Calculated properties

* Ag2CdGeS4 [Pmn21]: r²SCANh formation energy from the elements -0.5 eV/atom
* Pt₂CuAl [P4/mmm, tetragonal], (112) face: r²SCAN surface energy γ 1.9 J m-2
* Ca₂Zr₃O₈ [C2/m, monoclinic], (100) face, atoms: as cut, against: SiC: band alignment (HSE06, as a correction to r²SCAN) ΔEc vs cubic SiC (HSE06) 6.22 eV, valence-band discontinuity ΔEv seen by holes from cubic SiC (HSE06 hybrid functional) -3.05 eV, HSE06 minimum band offset with respect to cubic SiC -3.05 eV
* Lu3AlO6 [R-3]: HSE theoretical min. direct gap 6.26 eV, theoretical band gap including spin-orbit coupling 6.07 eV, theoretical density 8.65 g/cm3, signed distance to the hull of all other phases (positive above) 34 meV per atom
* Hf5Al3C [P63/mcm], species: O2: r²SCAN energy release (−ΔE) on reactive uptake of O₂ 11.18 eV per molecule, first-step gravimetric O₂ capacity 0.7 %
* Pb23Sn8VTe32 [Cm]: r²SCAN+rVV10 incompressibility 39 GPa
* RbScO₂ [R-3m, rhombohedral]: r²SCAN+rVV10 theoretical VBM–CBM gap 3.8 eV
* CaLaNi2Ge2 [P-3m1]: r²SCAN (remark: the magnetic order is undecided) maximum local moment m_max 0.19 μ_B, net magnetization 0.00 T, absolute value of the spin polarization at EF 0.00 %, energy by which FM order is favored over the best competing order -1 meV per magnetic atom